DFT results

berlinite (AlPO4) (space group P3121), -1.6% biaxial strain in the (0001) plane
functional: PBE0@PBE
calculated Eg^dir: 8.554 eV

LuAgS₂ (space group I4₁/amd), +1.6% equibiaxial strain in (100)
functional: PBE
calculated Eg^dir: 1.932 eV

CaCo2O4 (space group Pnma), +1% uniaxial strain along [100], other dimensions held
functional: LDA
calculated Eg^dir: 0.195 eV

InGaAlP₃ (space group P3m1), shear strain of +1.5% between the [0001] and [112̄0] directions
functional: r2SCAN
calculated Eg^dir: 1.501 eV

BeSO₄ (space group I4̄), at 2 GPa
functional: PBEsol
calculated Eg^dir: 7.262 eV

NaLaBiI (space group P4/mmm)
functional: HSE06
calculated Eg^dir: 0.218 eV

Sn₃CdO₄ (space group P4mm)
functional: rVV10
calculated Eg^dir: 1.262 eV

Pb₂ZrSnO₆ (space group P4/mmm)
functional: optB86b-vdW
calculated Eg^dir: 2.449 eV